Computed values

compound  method  remark  point-defect segregation energy from bulk RhAl (negative if exothermic) [eV]
in-plane Rh-vacancy migration at the Σ3(112)[1-10] symmetric tilt GB in RhAl (CsCl type)  RPBE  not checked against measurements  -0.02